r2SCAN+rVV10 run on bare W(110) slab, reaction HfCp(NMe2)3 → C11H22HfN3* + H* (by C-H scission; HfCp(NMe2)3 = (cyclopentadienyl)tris(dimethylamido)hafnium) at a full inhibitor layer of 1,2,4-triazole (bound by triazole → C2H3N3*; 2.7 per nm²), 1.48 nm² supercell finished: reacting C···H separation at the transition state = 1.82 Å, reacting H···W separation at the transition state = 1.98 Å, reacting C···W separation at the transition state = 3.31 Å
r2SCAN run on 2H-aluminium nitride, vacancy-assisted diffusion of substitutional Mg on Al sites, path: the lowest for long-range travel within one plane, charge -4 (remark: the pair may not be bound; a rival form or path lies close; not checked against measurements) finished: activation energy for migration under hydrostatic strain, volume change -1.5% = 2.335 eV, activation energy for migration under hydrostatic strain, volume change +1.5% = 2.416 eV, E_m at -2% biaxial (001) in-plane strain = 2.221 eV, E_m at +2% biaxial (001) in-plane strain = 2.547 eV, E_m under [100] uniaxial stress at -1% strain (most favourable orientation) = 2.246 eV, E_m under [100] uniaxial stress at +1% strain (most favourable orientation) = 2.334 eV